First-principles data

According to Boltzmann equation in r2SCAN, with Gd's mass set to 55.9, orthorhombic Gd2ZrO5 (#63) (temperature: 300, mass of: Gd, mass: 55.9) (remark: without scattering by spins) has a r2SCAN lattice thermal conductivity κ_lat in the b direction at 300 K from the Boltzmann transport equation with one element's mass altered of 7.18 W m⁻¹ K⁻¹ and a lattice thermal conductivity along the c axis at 300 K (BTE, r2SCAN, one element's mass modified) of 11.09 W m⁻¹ K⁻¹.